Computed values

Crystal; Case; Method; Remark; Total spin magnetization in charge state 0 [μ_B]; Nearest-neighbor distance of the Si atom, to O, charge state 0 [Å]; IAO charge of the Si atom, charge state 0 [e]
interstitial Si near the interface of HfO2/SiO2 on Si(001); 2.2 Å into the amorphous SiO2 from interface 2, the first interface of SiO2 with HfO2, bonded to 4 O at charge +2, bonded to 2 O at charge 0; HSE06; "one site in one model; the defect moves or rebonds away from this site"; 0.00; 1.604; 0.90